Calculations on a surface O atom (bonded to H and Zn; accepting an H bond from O; 0.7 Å above the adsorbate-free surface's top heavy atom) beside intact adsorbed H2S on hydroxylated wurtzite ZnO(0001), with 5.6 bridging OH per nm² (coverage 0.92 per nm²) with r2SCAN ΔSCF on r2SCAN+rVV10 geometries (remark: its lab check passed, but had no case like this; the slab has an unscreened polarization field; at best metastable, as a reacted form is lower; a bond of the surface opens) yield an O 1s final-state shift vs. the substrate line of 1.21 eV.